Calculated properties

Compound	Case	Method	Remark	Nearest surface Co distance from adsorbate Al [angstrom]	Nearest surface Co distance from adsorbate Cl [angstrom]	Longest intra-adsorbate Al-Cl bond length [angstrom]
AlCl3 adsorbed on Al/Co-terminated CoAl(110) precovered with 17.6 Co per nm²	0.91 nm² cell	rev-vdW-DF2	an adsorbed state may be short-lived; it may split as it lands	2.32	2.36	2.42